We ran r2SCAN on BCN (P2/m) and found that its orientationally averaged coefficient of linear thermal expansion αL at 300 K from fully quasiharmonic r²SCAN calculations is 1.6 ×10⁻⁶ K⁻¹ and its fraction of the positive contribution to thermal expansion canceled by modes with negative Grüneisen parameters at 300 K (r2SCAN) is 0.00 %.
We ran r2SCAN+rVV10 on CdIn₂GeAs₄ (I-42m) and found that its orientationally averaged coefficient of linear thermal expansion αL at 300 K from fully quasiharmonic r²SCAN calculations is 5.8 ×10⁻⁶ K⁻¹ and its fraction of the positive contribution to thermal expansion canceled by modes with negative Grüneisen parameters at 300 K (r2SCAN) is 21 %.
When BeB2O4 (Cc) is calculated with r2SCAN, the orientationally averaged coefficient of linear thermal expansion αL at 300 K from fully quasiharmonic r²SCAN calculations is 3.0 ×10⁻⁶ K⁻¹ and the fraction of the positive contribution to thermal expansion canceled by modes with negative Grüneisen parameters at 300 K (r2SCAN) is 0.00 %.
When ScVCoB₆ (Pmma) is calculated with r2SCAN, the orientationally averaged coefficient of linear thermal expansion αL at 300 K from fully quasiharmonic r²SCAN calculations is 6.5 ×10⁻⁶ K⁻¹ and the fraction of the positive contribution to thermal expansion canceled by modes with negative Grüneisen parameters at 300 K (r2SCAN) is 0.00 %.
We ran r2SCAN on Lu₃InC (Pm-3m) and found that its orientationally averaged coefficient of linear thermal expansion αL at 300 K from fully quasiharmonic r²SCAN calculations is 8.2 ×10⁻⁶ K⁻¹ and its fraction of the positive contribution to thermal expansion canceled by modes with negative Grüneisen parameters at 300 K (r2SCAN) is 0.00 %.
When LaThCo₄B₄ (P4/mmm) is calculated with r2SCAN, the orientationally averaged coefficient of linear thermal expansion αL at 300 K from fully quasiharmonic r²SCAN calculations is 7.2 ×10⁻⁶ K⁻¹ and the fraction of the positive contribution to thermal expansion canceled by modes with negative Grüneisen parameters at 300 K (r2SCAN) is 0.00 %.